DFT results

InGaZnO₄ (amorphous, low density, 5.24 g/cm³), O atom (neighbours Zn at 1.86 Å (which has 4 O), Zn at 1.91 Å (4 O), In at 2.11 Å (5 O)), melt-quench model no. 3, without defects, 1 eV smearing, energy calibration from the experimental ZnO peak position | r2SCAN with a full core hole (remark: not checked against measurements; a learned potential made the glass) | oxygen K-edge photoabsorption cross section at peak 1 of 2: 0.90 Mb | O K-edge XAS peak cross-section (peak 2 of 2): 0.96 Mb